Computed values

Formula & Space group & Case & Theory & Remark & E$_f$ [eV] \\
\hline
Bi$_2$AgO$_3$F & P2$_1$/m & neutral vacant oxygen site (next to 3 Bi), 28-atom cell, chemical potentials of the pure elements & WC & doubtful: it includes the strain energy of another functional's geometry & 3.10 \\
ScZrRuGa & P4mm & neutral O interstitial, 32-atom cell, from the pure elements & optPBE-vdW & doubtful: it includes the strain energy of another functional's geometry & -3.34 \\
CoWGe$_2$Si$_2$ & P4/mmm & neutral vacant germanium site, 24-atom cell, chemical potentials of the pure elements & MACE-MPA-0 (machine-learned potential) & - & -0.42 \\
Li2TlAlSe4 & I-4 & neutral Se vacancy, 32-atom cell, from the pure elements & SevenNet-l3i5 (machine-learned potential) & - & 1.62 \\